1. ZnGeP₂ (P4̄m2, No. 115): M05 theoretical smallest direct gap 1.830 eV [experiment: ZnGeP2 (phase not stated): smallest direct gap = 2.46 eV (120 K, thermoreflectance)]